Computed values

formation of GaH3⁻ and neutral GaH3 by DEA to gaseous [GaH3]2; B2GP-PLYP-D3(BJ)//ωB97X-D3(BJ) (remark: not checked against measurements); thermochemical threshold E_th(0 K): 0.85 eV
Cl⁺ fragment ion production via e⁻ + SnH2Cl2 → SnH2Cl + Cl⁺ + 2e⁻ in the gas phase; ωB97M-V//ωB97X-D3(BJ) (remark: not checked against measurements); thermochemical threshold E_th(0 K): 16.88 eV